Simulation summary

* trigonal CaMgTe2 (space group No. 164): HSE06 with spin-orbit coupling where it matters, averaged at 300 K, over all directions mean hole mass in HSE06 0.57 mₑ
* orthorhombic NiIrGe2 (space group No. 26): r²SCAN density 11.36 g/cm³, energy above competing phases 27 meV/atom, cohesive energy 5.19 eV/atom, states at Fermi level 0.29 per eV per atom
* tetragonal CsSc3Ir2Sn (space group No. 139): r²SCAN formation energy -0.76 eV/atom
* rhombohedral InRe3N6 (space group No. 155): HSE06 calculated band gap 1.14 eV
* HfZrN2 (space group P63/mmc), (10-10) surface: RPBE adsorption energy of N by RPBE -1.16 eV
* Zr2InC MAX phase (space group No. 194): r²SCAN net magnetic moment 0.00 μB/atom
* LiTiTa3N5 (space group Cmcm): r²SCAN shear modulus 212 GPa, Young's modulus 513 GPa
* Li2HgCl4 (space group Imma): r²SCAN electronic permittivity by r2SCAN 3.24
* Sn2Ta2O7 (space group P2/c), N on O's site: the study of a defect (r²SCAN+rVV10, against HSE06's band edges, with one trapped carrier's self-interaction removed) defect's formation energy in mid-gap, under the growth that favours it 1.93 eV
* rhombohedral SrSc6Hf7N14(2-1-13) (space group No. 148): r²SCAN surface energy 1.56 J/m2
* RbGdO2 (space group R-3m): r²SCAN largest atomic moment 6.87 μB, magnetisation 0.00 T, lead of parallel spins over the best other order -4 meV per magnetic atom
* hexagonal Zr3Al3C5 (space group No. 194): r²SCAN volume 12.2 Å³/atom